Simulation summary

Formula & Symmetry & Theory & Result \\
\hline
monoclinic Sc$_{2}$InAgSe$_{4}$ & P2/m & HSE06 & computed smallest direct gap 0.650 eV \\
CuNi2Se4 & C2/m & PBEsol & density of states within about 0.2 eV of the Fermi level 0.571 states/eV per atom \\